Bi2OS2 [Cmc2_1], conduction electrons
functional: HSE06 + SOC
Seebeck coefficient at 300 K (doping 1e+18 per cm³): -364 μV/K
Seebeck coefficient at 300 K (doping 1e+19 per cm³): -180 μV/K
Seebeck coefficient at 300 K (doping 1e+20 per cm³): -54 μV/K
Seebeck coefficient at 300 K (doping 1e+21 per cm³): -38 μV/K

BaAu2P4 [Fddd]
functional: HSE06 + SOC
undoped Seebeck coefficient with scattering by density of states (600 K): 218 μV/K
undoped Seebeck coefficient with scattering by density of states (900 K): 279 μV/K

BeTe [F-43m]
functional: r2SCAN
largest shear thickness coupling k2: 1.6 %
largest clamped film e31f: 0.25 C/m²
largest harvesting figure: 0.9 GPa

CuLaOS [P4/nmm], p-type carriers
functional: r²SCAN + SOC
Seebeck coefficient at 300 K (doping 1e+18 per cm³): 609 μV/K
Seebeck coefficient at 300 K (doping 1e+19 per cm³): 411 μV/K
Seebeck coefficient at 300 K (doping 1e+20 per cm³): 221 μV/K
Seebeck coefficient at 300 K (doping 1e+21 per cm³): 69 μV/K

Fe4Ta4Si7 [I4/mmm]
functional: r2SCAN
remark: without LO-TO splitting
highest zone-center phonon frequency: 492 cm-1

BaNa2Si2O6 [P2_1]
functional: r2SCAN
calculated least direct gap: 5.03 eV

BiCa2Ba2SbO [I4mm], conduction electrons
functional: r²SCAN + SOC
remark: The undoped crystal's own electrons and holes change the coefficient by 10 μV/K or more up to 10¹⁸ per cm³ at 600 K and up to 10¹⁹ at 900 K, and the second set's often at heavier doping and lower temperature too. Those values hang on the gap, and on giving electrons and holes the same relaxation time. r2SCAN usually makes a gap too narrow. HSE06 gives these bands a gap of 0.39 eV
highest power factor over relaxation time (300 K): 2.4 ×10¹⁰ W/(m K² s)
highest power factor over relaxation time (600 K): 6.5 ×10¹⁰ W/(m K² s)
highest power factor over relaxation time (900 K): 11 ×10¹⁰ W/(m K² s)

ordered BaSe1.5S0.5 [P1]
functional: r²SCAN+rVV10
isochoric specific heat at 298 K: 0.265 J/(g K)

Rh3Y2Si5 [C2/c]
functional: r2SCAN
nearest neighbours (Rh–Si): 2.36 Å
nearest neighbours (Y–Si): 2.98 Å

Hg2MgTe3 [Cmc2_1]
functional: r²SCAN+rVV10
volume: 34.3 Å³/atom

SnCaSeS [Pmm2], p-type carriers
functional: r²SCAN + SOC
remark: The undoped crystal's own electrons and holes change the coefficient by 10 μV/K or more up to 10¹⁸ per cm³ at 300 K, up to 10¹⁹ at 600 K and up to 10¹⁹ at 900 K, and the second set's often at heavier doping and lower temperature too. Those values hang on the gap, and on giving electrons and holes the same relaxation time. r2SCAN usually makes a gap too narrow. HSE06 gives these bands a gap of 0.13 eV
Seebeck coefficient at 300 K (doping 1e+18 per cm³): 108 μV/K
Seebeck coefficient at 300 K (doping 1e+19 per cm³): 93 μV/K
Seebeck coefficient at 300 K (doping 1e+20 per cm³): 38 μV/K

Pt2GeO6 [C2/m], evaluated at temperature T = 600 K
functional: r²SCAN+rVV10
median speed (heat carriers along the worst direction): 1.3 km/s
median lifetime (heat carriers along the worst direction): 21 ps